ZrO2 in P42/nmc, Hf on Zr's site by HSE (remark: the carriers may be the host's own; a charge may not be stable) -> upper limit of the stable charge-state range 2 e
4H-SiC in P63mc, interstitial Co, net spin 1 μB at charge 0 and 0 μB at charge -1 by r²SCAN (remark: one charge is never the lowest (negative U); such values missed their lab check) -> ΔE_rel at q = 0, initial geometry q = -1 0.32 eV, Huang–Rhys factor for lattice relaxation after the charge-state change -1 → 0, evaluated in charge state 0 5.0, effective vibrational energy ħΩ of the charge 0 state along the 0/-1 configuration coordinate 54 meV, ΔE_rel at q = -1, initial geometry q = 0 0.32 eV, Huang–Rhys factor for lattice relaxation after the charge-state change 0 → -1, evaluated in charge state -1 4.8, effective vibrational energy ħΩ of the charge -1 state along the 0/-1 configuration coordinate 56 meV